- CoIn8(PF6)7F6 (P-1), (1-10) surface: r2SCAN γ_surf 0.1 J m-2
- Co5FeGa6 (Immm, No. 71), (112)-oriented surface: r2SCAN γ_surf 1.7 J m-2
- Cd4SSe2Te (I-42m, No. 121), (103)-oriented surface: r2SCAN+rVV10 γ_surf 0.6 J m-2
- HfSe4Te (P2/m, No. 10), (100)-oriented surface: r2SCAN+rVV10 γ_surf 0.1 J m-2